1. rhombohedral FePt (space group R3̄m): revPBE calculated band gap 0.00 eV [experiment: FePt (P4/mmm): band gap = 0 eV (metallic, no gap)]
2. GeSb₂Se₄, ultrathin sheet: DFT (PBE) (remark: doubtful) ionization potential (IP) 4.86 eV
3. tetragonal lead titanate (space group P4mm): GW (G0W0 from PBE) calculated minimum vertical band gap 4.002 eV
4. t-zirconia, +2% biaxial strain in the (001) plane, other dimensions held: GW (G0W0 from PBE) calculated band gap 5.09 eV [experiment: unstrained ZrO2 (tetragonal, P42/nmc): band gap = 5.8 eV]